Task: estimate the r2SCAN+rVV10 result for the 121Sb Mössbauer spectrum of Ca11GaSb9 (Iba2).
Answer: mean isomer shift against InSb 0.94 mm/s

Q: What does r2SCAN meta-GGA give for the 121Sb Mössbauer spectrum of Fe3Sb4O6F6 (R3m)?
A: The mean isomer shift against InSb is -4.30 mm/s.

Task: estimate the r2SCAN+rVV10 result for the 121Sb Mössbauer spectrum of Ta2Sb5S12 (C2/m).
Answer: mean isomer shift against InSb -6.47 mm/s

Task: estimate the r2SCAN+rVV10 result for the 121Sb Mössbauer spectrum of NiAgSb6 (C2/m).
Answer: mean isomer shift against InSb -1.87 mm/s